Computed values

MS2 gives LiZrIrPb (space group F-43m) a hole mass (harmonic mean over directions) of 0.616 m_e.
AK13 predicts that YAlWO6 (space group P312) has a hole mass (harmonic mean over directions) of 2.243 m_e.
DFT-PBEsol predicts that Ba4N2HI (space group R-3m) (remark: doubtful) has a hole mass (harmonic mean over directions) of 1.149 m_e.
DFT-r2SCAN gives Rb2MnCl5Br (space group I4mm) (remark: doubtful) a hole mass (harmonic mean over directions) of 1.313 m_e.
DFT-r2SCAN gives Ga2AlAs3 (space group Cmc21) a hole mass (harmonic mean over directions) of 0.214 m_e.
DFT-r2SCAN gives Li3PTe4 (space group P-43m) a hole mass (harmonic mean over directions) of 1.413 m_e.
TASK gives ScAl5N6 (space group P-4m2) a hole mass (harmonic mean over directions) of 1.261 m_e.
TM gives BaSrAuAs (space group F-43m) a hole mass (harmonic mean over directions) of 0.218 m_e.
LAK gives CsLiCdS2 (space group I-4m2) a hole mass (harmonic mean over directions) of 0.987 m_e.
DFT-r2SCAN gives ScWN3 (space group P21/m) a hole mass (harmonic mean over directions) of 0.630 m_e, a shear modulus (Hill average) of 55.92 GPa, a Young's modulus (Hill average) of 141.9 GPa, a Poisson's ratio (Hill average) of 0.269 and a longitudinal speed of sound in a polycrystal of 5.174 km/s.
optB88-vdW predicts that HgIn2Te2Se2 (space group P2) has a hole mass (harmonic mean over directions) of 0.135 m_e, a shear modulus (Hill average) of 13.01 GPa, a Young's modulus (Hill average) of 34.01 GPa, a highest zone-centre vibration of the computed cell of 189.5 cm⁻¹, an energy of mixing from HgIn2Se4 and HgIn2Te4 in the P-42m structure of 6.677 meV/atom and a Poisson's ratio (Hill average) of 0.307.
r²SCAN+D3(BJ)-ATM predicts that Rb2BiSbO4 (space group C2) has a hole mass (harmonic mean over directions) of 2.238 m_e.
vdW-DF3-opt2 predicts that AlGeTe3 (space group P-31m) has a hole mass (harmonic mean over directions) of 0.308 m_e.
LAK predicts that yttrium fluoroselenide (space group P-6m2) has a hole mass (harmonic mean over directions) of 0.577 m_e.
DFT-r2SCAN gives RbLi2Sb (space group Fm-3m) a hole mass (harmonic mean over directions) of 0.266 m_e.
DFT (LDA) gives SrLaAgSe3 (space group Cmcm) a hole mass (harmonic mean over directions) of 0.474 m_e.
DFT-r2SCAN gives CsZn2BO3Cl2 (space group R32) a hole mass (harmonic mean over directions) of 2.005 m_e.
DFT-PBEsol gives BaSrSbF (space group P4/nmm) a hole mass (harmonic mean over directions) of 0.689 m_e, a shear modulus (Hill average) of 12.40 GPa, a Young's modulus (Hill average) of 32.75 GPa, an elastic constant C11 of 47.53 GPa and an elastic constant C12 of 19.04 GPa.
DFT-r2SCAN gives ZnBi2ZrO6 (space group R3) a hole mass (harmonic mean over directions) of 1.541 m_e.
mBEEF predicts that As2S2Se (space group Pnnm) has a hole mass (harmonic mean over directions) of 0.231 m_e.
DFT-r2SCAN predicts that RbK2AgO2 (space group I4/mmm) has a hole mass (harmonic mean over directions) of 2.333 m_e.
DFT-r2SCAN gives Fr3Cs3H2Br4 (space group C2/m) (remark: doubtful) a hole mass (harmonic mean over directions) of 9.136 m_e.
PBEsol+D3(BJ) predicts that CsMg2Cd2As3 (space group Pmmm) has a hole mass (harmonic mean over directions) of 0.151 m_e.
WC predicts that Mg3GeS4 (space group I-42m) has a hole mass (harmonic mean over directions) of 0.870 m_e.
mBJ gives Al4PAsSb2 (space group Amm2) a hole mass (harmonic mean over directions) of 0.280 m_e.
r²SCAN+D3(BJ) gives Al4P2AsSb (space group R3m) a hole mass (harmonic mean over directions) of 0.285 m_e.
OFR2 gives RaTiO3 (space group Pm-3m) a hole mass (harmonic mean over directions) of 0.567 m_e.
DFT-r2SCAN predicts that Cd4SSe2Te (space group Amm2) has a hole mass (harmonic mean over directions) of 0.243 m_e.
TPSS predicts that BaTeI (space group Immm) has a hole mass (harmonic mean over directions) of 1.333 m_e.
mBEEF predicts that YInGa2N4 (space group P3m1) has a hole mass (harmonic mean over directions) of 0.694 m_e.
optB88-vdW predicts that post-aragonite SrCO3 (space group Pmmn) has a hole mass (harmonic mean over directions) of 1.732 m_e.
DFT (LDA) gives InGa3Al4Sb8 (space group R3m) (remark: doubtful: the gap is so narrow that the bands may be inverted) a hole mass (harmonic mean over directions) of 0.126 m_e.